{"formula": "amorphous InGaZnO4 quenched at 3 K/ps", "case": "O atom (bonded to 2 In and 1 Ga at 1.83 to 2.11 Å), defect-free, quenched sample 1", "xc": "DFT-r2SCAN", "remark": "such values missed their lab check; a learned potential made the glass", "¹⁷O quadrupole coupling C_Q (eQV_zz/h) [MHz]": 5.45, "EFG asymmetry parameter η": 0.49}
{"formula": "amorphous indium gallium zinc oxide with an atomic ratio of In:Ga:Zn = 3:1:2", "case": "O atom (bonded to 3 In and 1 Zn; 2.58 Å from the defect) at interstitial H (charge +1; as a hydroxyl; nearest metals In at 2.6 Å, In at 2.6 Å, In at 2.7 Å, In at 3.1 Å and In at 3.3 Å)", "xc": "HSE06 on r2SCAN geometries", "remark": "such values missed their lab check; a learned potential made the glass; the sign means little, as η is near 1", "¹⁷O quadrupole coupling C_Q (eQV_zz/h) [MHz]": -1.38}